Computed values

| Formula | Symmetry | Case | Functional | Calculated smallest direct gap [eV] |
|---|---|---|---|---|
| In2GaSe3 | P1, triclinic | ultrathin sheet, layer count 2 | PBE+D3(BJ) | 1.224 |